| Formula | Symmetry | Case | Functional | Result |
|---|---|---|---|---|
| quartz-type GeO2 | - | Y replacing Ge next to P replacing Ge (Y_Ge–P_Ge), charge 0, atom: Y with 4 O at 2.08 to 2.20 Å, part of the defect | r2SCAN | ground-state partial charge on yttrium from Bader analysis 2.25 e |
| cubic Y2O3 | Ia-3 | Hf on Y's site next to interstitial H, charge 0, on the Y site with 6 O at 2.28 Å | r2SCAN | Bader charge of one Y atom 4.9 Å from the defect center 2.20 e |
| wurtzite AlN | P63mc | Y replacing Al next to Sc replacing Al (Y_Al–Sc_Al), charge 0, atom: Y with 5 N at 2.16 to 2.99 Å, part of the defect | r2SCAN | ground-state partial charge on yttrium from Bader analysis 1.94 e |
| B2Hf | P6/mmm | Y replacing Hf (Y_Hf) | r2SCAN | partial charge on yttrium from Bader analysis 1.53 e; μ(Y) 0 Bohr magnetons; defect relaxation volume 5.5 Å³; d_min(Y-B) 2.55 Å; d_min(Y-Hf) 3.14 Å |